Simulation summary

formula & space group & system & method & result \\
\hline
tantalum diboride & #191 & one extra Pd atom, having taken the site of one B, which it pushed off & DFT-r2SCAN & μ(Pd) 0 Bohr magnetons; relaxation volume ΔV$_{rel}$ 24.8 Å³; shortest Pd-B interatomic distance 2.00 Å \\
niobium disilicide & #180 & Pd$_{\mathrm{i}}$ migration & DFT-r2SCAN & m_Pd at the TS 0 Bohr magnetons; relaxation volume at the saddle point 20.9 Å³; d$_{min}$(Pd-Si) at the TS 2.20 Å; d$_{min}$(Pd-Nb) at the TS 2.60 Å \\